First-principles data

compound, symmetry, case, method, remark, result, observed
Ta2NbVC4, P-6m2, 2 + 2 superlattice, AM05, -, net moment 0.00 μB/atom, -
GaSe, -, "atomically thin sheet, parallel-stacked bilayer, Se on top of Se", PBEsol+D3(BJ), -, electron affinity 3.62 eV, -
Ni2FeMn, "I4/mmm, tetragonal", -, PET-OMat-S (machine-learned potential), -, volume 11.3 Å³/atom, -
NbZrCN, "P4/mmm, tetragonal", 1:1 superlattice, r2SCAN, -, density of states within about 0.4 eV of the Fermi level 0.362 states/eV per atom, -
HfZrSSeTe2, P3m1, 1 + 1 superlattice, PBE+D3(BJ), -, calculated band gap 0.00 eV, -
W2Ti2CN, "Imm2, orthorhombic", -, r2SCAN, -, volume 12.5 Å³/atom, -
NbNBr, -, "atomically thin sheet, 180°-twisted bilayer, Br-on-N stacking", PBE+D3(BJ), -, density of states within about 0.2 eV of the Fermi level 1.222 states/eV per atom; binding energy of the two layers 0.408 J/m², -
MgCsBr3, "P63/mmc, hexagonal", -, PBEsol, -, volume 32.0 Å³/atom, -
Ti2TaCrC2, P63/mmc, -, PBE, -, net moment 0.38 μB/atom, -
ordered In0.5Ga0.5S0.5Se0.5, -, "atomically thin sheet, 180°-twisted bilayer, Se-on-S stacking", PBE+D3(BJ), -, lattice constant a 3.799 Å; mean distance to the nearest neighbour 2.513 Å; height between the outermost atoms 13.77 Å; spacing of the two layers' centres 8.712 Å, -
NiCoPd2Ge2Si2, "Pm, monoclinic", 1:1 superlattice, MACE-MPA-0 (machine-learned potential), -, bulk modulus 146 GPa, -
ordered Sn0.5Ge0.5S0.25Se0.25Te0.5, "Pm, monoclinic", 4:4 superlattice, GLLB-SC, -, hole mass (harmonic mean over directions) 0.199 m_e, -
WMnSrBaO6, "F-43m, cubic", 1:1 superlattice, HSEsol, -, net moment 0.50 μB/atom, -
ReWNb, "Cmmm, orthorhombic", 1:1 superlattice, PBEsol, -, volume 15.8 Å³/atom, -
AgCuNiSn, Pm, 4 + 4 superlattice, LDA, doubtful: it includes the strain energy of another functional's geometry, energy of formation 0.02 eV/atom, -
Sb2SeTe2, -, atomically thin sheet, PBE+D3(BJ), doubtful, electron affinity 4.56 eV, -
MoWRe6, P-6m2, 2 + 2 superlattice, PBEsol, -, density of states within about 0.4 eV of the Fermi level 0.974 states/eV per atom, -
Bi2SeTe2, -, atomically thin sheet, HSE06, -, calculated smallest direct gap 1.760 eV, -
Ru2LaKO6, "P4/mmm, tetragonal", -, MS2, doubtful, net moment 0.27 μB/atom, -
In2SbBi, "R3m, rhombohedral", -, PET-MAD-S 1.6 (machine-learned potential), -, volume 36.6 Å³/atom, -
ordered W0.5Mo0.5Se2, "P-6m2, hexagonal", -, r2SCAN+rVV10, -, energy of formation -0.69 eV/atom, -
Al2PBr, "Pmn21, orthorhombic", -, revTPSS, doubtful: it includes the strain energy of another functional's geometry, energy of formation -0.28 eV/atom, -
chalcopyrite AlAgSe2, -, -, LDA, doubtful: it includes the strain energy of another functional's geometry, energy of formation -0.55 eV/atom, -
zinc-blende SiGe, F-43m, 1 + 1 superlattice, PBEsol, -, calculated band gap 0.46 eV, "Si0.5Ge0.5 (alloy, amorphous): optical gap 1.45 eV (film, hydrogenated a-Si,Ge:H, about 50 at.% Ge, glow discharge, Tauc plot)"